Task: estimate the DFT (PBEsol) result for PSc4Se3 (I4/mmm, tetragonal) (in the unit cell of Sc4AsSe3).
Answer: C33 178.7 GPa, C44 34.63 GPa, νH 0.253, longitudinal sound speed in the polycrystalline material 5.649 km/s, polycrystalline shear wave velocity 3.249 km/s and θD from the mean sound velocity 397.8 K

Q: What does hybrid DFT (HSE06) give for Au6NiBi (P4/mmm)?
A: The C33 is 133.7 GPa, the C44 is 16.20 GPa, the νH is 0.443, the longitudinal sound speed in the polycrystalline material is 2.926 km/s, the polycrystalline shear wave velocity is 0.940 km/s and the θD from the mean sound velocity is 121.2 K.

Task: estimate the DFT (r2SCAN) result for CdMg5S6 (P3m1, trigonal).
Answer: C33 102.7 GPa, C44 17.70 GPa, νH 0.349, longitudinal sound speed in the polycrystalline material 5.867 km/s, polycrystalline shear wave velocity 2.829 km/s and θD from the mean sound velocity 332.6 K

Task: estimate the DFT (r2SCAN) result for BaLaO5Ti2 (P4/mmm, tetragonal).
Answer: C33 212.3 GPa, C44 83.11 GPa, νH 0.265, longitudinal sound speed in the polycrystalline material 6.744 km/s, polycrystalline shear wave velocity 3.813 km/s and θD from the mean sound velocity 530.0 K

Task: estimate the DFT (PBEsol) result for Rh4SnZn3 (I4/mmm, tetragonal).
Answer: C33 285.1 GPa, C44 108.5 GPa, νH 0.310, longitudinal sound speed in the polycrystalline material 5.380 km/s, polycrystalline shear wave velocity 2.821 km/s and θD from the mean sound velocity 390.5 K

In the lab, InP (zincblende, F-43m) shows a Poisson's ratio of 0.37 (single crystal, 300 K, stress and strain within (111) plane, derived from measured elastic constants, ultrasound velocity), a Knoop hardness of 535 kgf/mm² (300 K), a longitudinal speed of sound of 5.13 km/s (300 K) and a transverse speed of sound of 3.1 km/s (300 K).
Q: What does DFT (r2SCAN) give for wurtzite InP?
A: The C33 is 136.8 GPa, the C44 is 28.42 GPa, the νH is 0.284, the estimated Vickers hardness (empirical correlation) is 5.172 GPa, the longitudinal sound speed in the polycrystalline material is 4.915 km/s and the polycrystalline shear wave velocity is 2.698 km/s.

Task: estimate the DFT (r2SCAN) result for BeMg3N2O (P4/mmm, tetragonal).
Answer: C33 340.4 GPa, C44 48.94 GPa, νH 0.260, longitudinal sound speed in the polycrystalline material 9.075 km/s, polycrystalline shear wave velocity 5.170 km/s and θD from the mean sound velocity 788.3 K

Q: What does hybrid DFT (HSE06) give for CInNbV (P-3m1, trigonal)?
A: The C33 is 289.8 GPa, the C44 is 114.5 GPa, the νH is 0.226, the longitudinal sound speed in the polycrystalline material is 6.321 km/s, the polycrystalline shear wave velocity is 3.762 km/s and the θD from the mean sound velocity is 509.0 K.

Q: What does DFT (r2SCAN) give for Cu3S3TaTe (R3m, rhombohedral)?
A: The C33 is 75.11 GPa, the C44 is 32.55 GPa, the νH is 0.237, the longitudinal sound speed in the polycrystalline material is 3.730 km/s, the polycrystalline shear wave velocity is 2.190 km/s and the θD from the mean sound velocity is 257.6 K.

Q: What does rev-vdW-DF2 give for SSe2Y2 (R3m, rhombohedral) (in the unit cell of Bi2SSe2)?
A: The C33 is 25.36 GPa, the C44 is 5.76 GPa and the νH is 0.259.

Q: What does DFT (r2SCAN) give for CdPbRb2Te4 (I-42m, tetragonal) (in the unit cell of Rb2CdGeTe4)?
A: The C33 is 47.33 GPa, the C44 is 9.18 GPa, the νH is 0.276, the longitudinal sound speed in the polycrystalline material is 2.484 km/s, the polycrystalline shear wave velocity is 1.382 km/s and the θD from the mean sound velocity is 138.4 K.

Q: What does DFT (PBEsol) give for Lu6O6S2Se (P-31m, trigonal)?
A: The C33 is 222.3 GPa, the C44 is 85.47 GPa, the νH is 0.269, the longitudinal sound speed in the polycrystalline material is 4.982 km/s, the polycrystalline shear wave velocity is 2.803 km/s and the θD from the mean sound velocity is 373.1 K.

Q: What does r²SCAN+D3(BJ) give for ScSCl (R3m)?
A: The C33 is 24.21 GPa, the C44 is 4.78 GPa and the νH is 0.348.

Q: What does DFT (r2SCAN) give for AlCd3Ni4 (I4/mmm, tetragonal) (in the unit cell of Pd4Cd3Al)?
A: The C33 is 64.22 GPa, the C44 is 35.59 GPa, the polycrystalline shear wave velocity is 1.611 km/s and the θD from the mean sound velocity is 212.5 K.

Task: estimate the DFT (r2SCAN) result for Pd2RuSc4Zn (R-3m, rhombohedral).
Answer: C33 179.3 GPa, C44 48.64 GPa, νH 0.319, longitudinal sound speed in the polycrystalline material 5.190 km/s, polycrystalline shear wave velocity 2.673 km/s and θD from the mean sound velocity 342.6 K

Q: What does DFT (PBEsol) give for Zr3ZnIn2 (P4/mmm)?
A: The C33 is 151.5 GPa, the C44 is 80.29 GPa, the νH is 0.293, the longitudinal sound speed in the polycrystalline material is 4.723 km/s, the polycrystalline shear wave velocity is 2.555 km/s and the θD from the mean sound velocity is 312.4 K.

Task: estimate the DFT (r2SCAN) result for Al4CoNiRu2 (P4mm, tetragonal).
Answer: C33 351.0 GPa, C44 129.5 GPa, νH 0.252, longitudinal sound speed in the polycrystalline material 7.096 km/s, polycrystalline shear wave velocity 4.086 km/s and θD from the mean sound velocity 582.8 K

Q: What does DFT (PBEsol) give for Ag2Al4PtRu (P4mm, tetragonal)?
A: The C33 is 180.2 GPa, the C44 is 76.15 GPa, the νH is 0.324, the longitudinal sound speed in the polycrystalline material is 5.085 km/s, the polycrystalline shear wave velocity is 2.597 km/s and the θD from the mean sound velocity is 353.2 K.

Q: What does rVV10 give for Hf2S5TaTe (P3m1, trigonal)?
A: The C33 is 46.24 GPa, the C44 is 11.28 GPa and the νH is 0.252.

Task: estimate the DFT (PBEsol) result for C2In2NbZr3 (P3m1, trigonal).
Answer: C33 234.6 GPa, C44 90.41 GPa, νH 0.238, longitudinal sound speed in the polycrystalline material 5.764 km/s, polycrystalline shear wave velocity 3.379 km/s and θD from the mean sound velocity 431.8 K

Q: What does DFT (PBEsol) give for AlCo3Mn5Nb3 (P3m1, trigonal)?
A: The C33 is 399.2 GPa, the C44 is 84.77 GPa, the νH is 0.328, the longitudinal sound speed in the polycrystalline material is 6.735 km/s, the polycrystalline shear wave velocity is 3.406 km/s and the θD from the mean sound velocity is 493.0 K.

Q: What does DFT (PBEsol) give for BrCsF6 (R-3m, rhombohedral)?
A: The C33 is 28.67 GPa, the C44 is 2.75 GPa, the νH is 0.321, the longitudinal sound speed in the polycrystalline material is 2.428 km/s, the polycrystalline shear wave velocity is 1.247 km/s and the θD from the mean sound velocity is 157.2 K.

Q: What does DFT (PBEsol) give for MnRh2Cd4 (P4/mmm) (on the lattice of MnRh2Ga4)?
A: The C33 is 344.5 GPa, the C44 is 94.40 GPa, the max. atomic spin moment ms is 3.185 Bohr magnetons, the νH is 0.415, the longitudinal sound speed in the polycrystalline material is 5.687 km/s and the polycrystalline shear wave velocity is 2.171 km/s.

Q: What does DFT (PBEsol) give for Ga2Y (I4_1/amd, tetragonal)?
A: The C33 is 193.5 GPa, the C44 is 58.26 GPa, the νH is 0.239, the longitudinal sound speed in the polycrystalline material is 5.005 km/s, the polycrystalline shear wave velocity is 2.932 km/s and the θD from the mean sound velocity is 354.6 K.

Q: What does DFT (r2SCAN) give for CoSi2Ti5 (P-4m2, tetragonal)?
A: The C33 is 329.8 GPa, the C44 is 36.25 GPa, the νH is 0.334, the longitudinal sound speed in the polycrystalline material is 6.601 km/s, the polycrystalline shear wave velocity is 3.299 km/s and the θD from the mean sound velocity is 453.9 K.

Task: estimate the DFT (PBEsol) result for C3Hf2OZr2 (R-3m, rhombohedral) (at 15 gigapascals).
Answer: C33 476.0 GPa, C44 211.5 GPa, νH 0.237, longitudinal sound speed in the polycrystalline material 7.169 km/s, polycrystalline shear wave velocity 4.207 km/s and θD from the mean sound velocity 613.0 K

Task: estimate the DFT (PBEsol) result for NiTe6Ti3 (R-3, rhombohedral).
Answer: C33 109.7 GPa, C44 47.99 GPa, νH 0.245, longitudinal sound speed in the polycrystalline material 4.045 km/s, polycrystalline shear wave velocity 2.351 km/s and θD from the mean sound velocity 274.4 K

Task: estimate the DFT (r2SCAN) result for Sr3Mg4Y (P4/mmm).
Answer: C33 34.03 GPa, C44 24.00 GPa, νH 0.242, longitudinal sound speed in the polycrystalline material 4.066 km/s, polycrystalline shear wave velocity 2.372 km/s and θD from the mean sound velocity 241.0 K

Q: What does DFT (r2SCAN) give for Pt5Zn (P4/mmm, tetragonal)?
A: The C33 is 299.8 GPa, the C44 is 68.66 GPa, the νH is 0.386, the longitudinal sound speed in the polycrystalline material is 4.108 km/s, the polycrystalline shear wave velocity is 1.773 km/s and the θD from the mean sound velocity is 242.2 K.

Task: estimate the DFT (PBEsol) result for Cl6Mg2Pb (P-31m, trigonal).
Answer: C33 45.84 GPa, C44 19.93 GPa, νH 0.323, longitudinal sound speed in the polycrystalline material 4.091 km/s, polycrystalline shear wave velocity 2.093 km/s and θD from the mean sound velocity 239.8 K

Task: estimate the DFT (r2SCAN) result for CoCuNi2Sn4 (P-3m1, trigonal).
Answer: C33 204.6 GPa, C44 76.49 GPa, νH 0.301, longitudinal sound speed in the polycrystalline material 4.716 km/s, polycrystalline shear wave velocity 2.517 km/s and θD from the mean sound velocity 323.7 K

Q: What does DFT (PBEsol) give for AsPdSr (P-6m2, hexagonal)?
A: The C33 is 82.03 GPa, the C44 is 29.38 GPa, the νH is 0.304, the longitudinal sound speed in the polycrystalline material is 4.236 km/s, the polycrystalline shear wave velocity is 2.249 km/s and the θD from the mean sound velocity is 262.7 K.